{"compound": "Ti4PbSiN2", "space_group": "P2/m", "method": "HSE06 hybrid DFT", "N(E) within ~0.2 eV of EF [states/eV per atom]": 0.355}
{"compound": "Zr2Nb2B3", "space_group": "C2/m, monoclinic", "system": "on the lattice of Zr2Nb2C3", "method": "r2SCAN meta-GGA", "N(E) within ~0.2 eV of EF [states/eV per atom]": 0.495}
{"compound": "Ag2InSbSe4", "space_group": "I-4m2", "system": "+1% biaxial strain in the (001) plane", "method": "vdW-DF2", "N(E) within ~0.2 eV of EF [states/eV per atom]": 0.277}
{"compound": "α-titanium", "space_group": "P63/mmc, hexagonal", "method": "DFT (PBEsol)", "N(E) within ~0.2 eV of EF [states/eV per atom]": 1.136, "avg. Fermi velocity vF [10⁵ m/s]": 2.539}
{"compound": "LaAgPb2Al", "space_group": "I-4m2, tetragonal", "method": "r2SCAN meta-GGA", "N(E) within ~0.2 eV of EF [states/eV per atom]": 0.362}
{"compound": "V2CrSi6", "space_group": "C222, orthorhombic", "method": "r2SCAN meta-GGA", "N(E) within ~0.2 eV of EF [states/eV per atom]": 0.543}
{"compound": "LaNiSnSi", "space_group": "Cmcm", "system": "+1.8% shear strain between [100] and [010]", "method": "DFT (PBEsol)", "N(E) within ~0.2 eV of EF [states/eV per atom]": 0.406, "total energy per atom referenced to zero strain [meV per atom]": 0.612, "shear stress σs [GPa]": 0.561}
{"compound": "Mo3CAs", "space_group": "Cmcm, orthorhombic", "system": "+1.5% biaxial strain in the (001) plane", "method": "r2SCAN meta-GGA", "N(E) within ~0.2 eV of EF [states/eV per atom]": 0.750, "total energy per atom referenced to zero strain [meV per atom]": 5.940, "half-trace of the in-plane stress tensor (compression negative) [GPa]": 4.482}
{"compound": "TaNbS4", "space_group": "P-6m2, hexagonal", "method": "r²SCAN+D3(BJ)", "N(E) within ~0.2 eV of EF [states/eV per atom]": 0.824}
{"compound": "Hf4ZrN4", "space_group": "I4/m, tetragonal", "system": "-1.5% biaxial strain in the (001) plane", "method": "r²SCAN-L", "remark": "doubtful: the average over energy may be far from the value at the Fermi level itself, and can even change the other way", "N(E) within ~0.2 eV of EF [states/eV per atom]": 0.440}
{"compound": "Y4Sb3S", "space_group": "Pmm2, orthorhombic", "system": "+1% biaxial strain in the (100) plane", "method": "DFT (PBEsol)", "N(E) within ~0.2 eV of EF [states/eV per atom]": 0.368, "total energy per atom referenced to zero strain [meV per atom]": 2.054, "half-trace of the in-plane stress tensor (compression negative) [GPa]": 1.227}
{"compound": "Zr3S4Te2", "space_group": "P3m1, trigonal", "system": "at 4.5 GPa", "method": "MS0", "N(E) within ~0.2 eV of EF [states/eV per atom]": 0.243}